Ca4GeAs in P4/mmm; r2SCAN+D3(BJ); calculated band gap: 0.00 eV
TlGeSbCl6 in P312, at the lattice parameters of TlGeSbBr6; HSE; calculated band gap: 3.42 eV
MgCd2Se2Te in Cm; r²SCAN; calculated band gap: 1.21 eV
HfCr5Ga2 in P-4m2; HSE; calculated band gap: 0.00 eV
BiTeS2 in C2; evGW@r2SCAN; calculated band gap: 1.21 eV
Nb2W2TiC5 in P3m1; rSCAN; calculated band gap: 0.00 eV
BaNiBiO6 in P312, at the lattice parameters of BaPtBiO6; GGA-PBEsol; calculated band gap: 0.00 eV
Sr4LaZn in P4/mmm; r²SCAN; calculated band gap: 0.00 eV